DFT results

TaMnCo2 (Fm-3m) / r2SCAN+rVV10 / ΔEf: -0.3 eV per atom